Simulation summary

Sr4ZrTi3O12 (space group Pmmm, No. 47)
functional: DFT (r2SCAN)
mass density: 5.16 g/cc

ThMoTe2O9 (space group C2/c, No. 15)
functional: DFT (r2SCAN)
calculated VBM–CBM gap: 3.58 eV